First-principles data

With r²SCAN, we obtain for the V_Al–Ar complex in cubic IrAl (Pm-3m) (8 Ir and 6 Al around the argon atom) (remark: the real crystal is probably full of vacancies, unlike this ideal one) a vibrational energy ħω of Ar in the fixed host (lowest of three modes) of 35 meV, a vibrational energy ħω of Ar in the fixed host (middle of three modes) of 35 meV and a vibrational energy ħω of Ar in the fixed host (highest of three modes) of 35 meV.